Calculated properties

Formula  Case  Method  Remark  Rise in G at 25 °C evaluated between the same two points as the ωB97M-V barrier [kJ/mol]
the aqueous cleavage of the Si-O bond of SiF3-OSi(NH2)3 (a cluster model of silicon oxynitride) by acid hydrolysis with H3O⁺  3 further explicit waters, etchant at 1 mol/L, associative path  B3LYP-D4/C-PCM  this method missed its lab check  39.4
aqueous cleavage of the Si-C bond of Si(OH)3-CH2Cl (a cluster model of a low-k film, as made or after a plasma) by OH⁻  with 3 extra explicit water molecules and 1 M etchant, via an associative route  B3LYP-D4/C-PCM  this method missed its lab check  118.4
the aqueous cleavage of the Si-O bond of Si(CH3)-O at a corner of the cage Si4O6, whose other corners bear H (a cluster model of a low-k organosilicate) by F⁻  3 further explicit waters, etchant at 1 mol/L, associative path  B3LYP-D4/C-PCM  this method missed its lab check  44.5
Ti–N bond cleavage in Ti(OH)₃-NHTi(OH)₃ (a cluster model of an oxidized titanium nitride surface) by H₂SO₄ in aqueous solution  explicit solvation by 3 extra waters, 1 molar etchant in preassociated form, bond from metal to entering group formed first  B3LYP-D4/C-PCM  this method missed its lab check; rough, as its top isn't a saddle; the metal has fewer neighbors than in many solids, so may react far more easily than its film; the metal may hold too few waters; ωB97M-V's barriers on metals are below measured ones; forms with a further bridge, which can be much lower, were left out  47.4
NH₃-mediated Al–N bond hydrolysis in Al(OH)₂(H₂O)–NHAl(OH)₂(H₂O) (AlN cluster model) in water  with 3 extra water molecules treated explicitly, 1 mol L⁻¹ etchant, via hydrolysis  B3LYP-D4/C-PCM  this method missed its lab check; the metal has fewer neighbors than in many solids, so may react far more easily than its film; the metal may hold too few waters; ωB97M-V's barriers on metals are below measured ones; forms with a further bridge, which can be much lower, were left out  63.4
Ge-Si bond breaking by HCl(aq) in SiGe modeled as a Ge(SiH₃)(OH)₂-SiH₃ cluster  reactants plus 3 explicit H2O, preformed etchant complex conc. 1 M, direct non-adduct route  B3LYP-D4/C-PCM  this method missed its lab check; ωB97M-V's barriers for Ge and SiGe are far above those from measured etch rates  157.5
the aqueous cleavage of the B-O bond of B(OH)2-OSi(OH)3 (a cluster model of borosilicate glass) by NH2OH (by its O)  3 further explicit waters, etchant at 1 mol/L, associative path  B3LYP-D4/C-PCM  this method missed its lab check  45.1
reaction Si(OSiH₃)F₂-OSiH₃ + HF + CH3COOH (aq, Si-O cleavage, SiO₂ cluster model)  3 more waters included explicitly, 1 mol dm⁻³ etchant with its components already associated, proceeds associatively  B3LYP-D4/C-PCM  this method missed its lab check  46.2
the aqueous cleavage of the Ge-F bond of [GeF4-F]⁻ by OH⁻  3 further explicit waters, etchant at 1 mol/L, associative path  B3LYP-D4/C-PCM  this method missed its lab check; continuum solvation is poor at so high a charge  58.9
the aqueous cleavage of the Si-N bond of SiF3-NHSiH3 (a cluster model of silicon nitride) by F⁻  1 further explicit water, etchant at 1 mol/L, associative path  B3LYP-D4/C-PCM  this method missed its lab check; another path, with a much lower barrier, may be taken instead; with so few waters the separated reactants lie too high, so the etchant seems too reactive; ωB97M-V's Si-N barriers are far below those from measured etch rates  76.1
the aqueous cleavage of the Ge-Ge bond of Ge(GeH3)(OH)2-GeH3 (a cluster model of germanium) by OH⁻ with N(CH3)4⁺  3 further explicit waters, etchant at 1 mol/L, its parts already together, associative path  B3LYP-D4/C-PCM  this method missed its lab check; ωB97M-V's barriers for Ge and SiGe are far above those from measured etch rates  69.4
reaction of SiH(NH₂)₂-NHSiH₃ (H-rich nitride or polysilazane model cluster) with HF₂⁻ in water to break the Si–N bond  with 3 extra explicit water molecules and 1 M etchant, via an associative route  B3LYP-D4/C-PCM  this method missed its lab check; probably overstates the barrier, as another protonated group would leave first; ωB97M-V's Si-N barriers are far below those from measured etch rates  69.8
Si–N bond cleavage by aqueous OH⁻ in the silicon nitride cluster model Si(NH₂)₂(OH)-NHSiH₃  1 further explicit water, etchant at 1 mol/L, associative path  B3LYP-D4/C-PCM  this method missed its lab check; with so few waters the separated reactants lie too high, so the etchant seems too reactive; ωB97M-V's Si-N barriers are far below those from measured etch rates  70.6
the aqueous cleavage of the Si-N bond of Si(NH2)2F-NHSiH3 (a cluster model of silicon nitride) by H2SO4  3 further explicit waters, etchant at 1 mol/L, its parts already together, associative path  B3LYP-D4/C-PCM  this method missed its lab check; probably overstates the barrier, as another protonated group would leave first; ωB97M-V's Si-N barriers are far below those from measured etch rates  32.0
the aqueous oxidation of the Si-Si bond of Si(SiH3)2(OH)-SiH3 (a cluster model of silicon) by H2O2 with F⁻  3 further explicit waters, etchant at 1 mol/L, its parts already together, multistep oxidation  B3LYP-D4/C-PCM  this method missed its lab check  78.8
Sc-O bond breaking by H₃PO₄(aq) in Sc₂O₃ modeled as a Sc(OH)F(H₂O)-OSc(OH)₂(H₂O) cluster  explicit solvation by 3 further H2O, 1 mol dm⁻³ etchant, mechanism in which the metal first coordinates the new ligand  B3LYP-D4/C-PCM  this method missed its lab check; rough, as its top isn't a saddle; the metal has fewer neighbors than in many solids, so may react far more easily than its film; the metal may hold too few waters; ωB97M-V's barriers on metals are below measured ones; forms with a further bridge, which can be much lower, were left out  21.0
aqueous cleavage of the Si-O bond of Si(OH)3-OB(OH)3⁻ (a cluster model of borosilicate glass) by water  pure water, 3 explicit water molecules added, via the associative pathway  B3LYP-D4/C-PCM  this method missed its lab check  119.2
the aqueous oxidation of the Si-Ge bond of Si(OH)3-GeH3 (a cluster model of SiGe) by H2O2  3 further explicit waters, etchant at 1 mol/L, multistep oxidation  B3LYP-D4/C-PCM  this method missed its lab check; ωB97M-V's barriers for Ge and SiGe are far above those from measured etch rates  80.0
Ge–O bond cleavage in Ge(OH)F₂-OGe(OH)₃ (a cluster model of GeO₂) by HF₂⁻ in aqueous solution  with 3 extra explicit water molecules and 1 M etchant, via an associative route  B3LYP-D4/C-PCM  this method missed its lab check  40.5
hydrolytic Si–N scission mediated by aqueous H₃PO₄ in a Si(NHSiH₃)(NH₂)₂-NH₂ cluster representing silicon nitride  with 3 extra explicit water molecules and 1 M etchant, via an associative route  B3LYP-D4/C-PCM  this method missed its lab check; ωB97M-V's Si-N barriers are far below those from measured etch rates  14.2
Ga–N bond-breaking step in the wet etching of GaN (modeled by the Ga(OH)₂(H₂O)-NHGa(OH)₂(H₂O) cluster) by aqueous HO₂⁻ with retention of the etchant's O–O bond  explicit solvation by 3 further H2O, 1 mol dm⁻³ etchant, mechanism in which the metal first coordinates the new ligand  B3LYP-D4/C-PCM  this method missed its lab check; the metal has fewer neighbors than in many solids, so may react far more easily than its film; the metal may hold too few waters; ωB97M-V's barriers on metals are below measured ones; forms with a further bridge, which can be much lower, were left out  76.5
Si-O bond breaking by acid hydrolysis (H₃O⁺, aqueous) in the Si(OH)F₂-OSiH₃ cluster model of SiO₂  with 3 extra explicit water molecules and 1 M etchant, via an associative route  B3LYP-D4/C-PCM  this method missed its lab check; probably too high, as the hydronium must stay beside the bond  75.9
the aqueous oxidation of the Si-Ge bond of SiH2(OH)-Ge(GeH3)3 (a cluster model of SiGe) by HO2⁻  3 further explicit waters, etchant at 1 mol/L, multistep oxidation  B3LYP-D4/C-PCM  this method missed its lab check; ωB97M-V's barriers for Ge and SiGe are far above those from measured etch rates  41.3
Si(OH)₃-SiH₃ + HF + H₃O⁺ (aqueous Si–Si cleavage, Si cluster model)  3 more waters included explicitly, 1 mol dm⁻³ etchant with its components already associated, proceeds associatively  B3LYP-D4/C-PCM  this method missed its lab check  112.4